Simulation summary

Compound  Symmetry  Method  Calculated electronic band gap [eV]
triclinic SbP  No. 2  HISS+SOC  0.0
monoclinic Zn₂ZrF₈  No. 12  DFT-PBEsol  4.6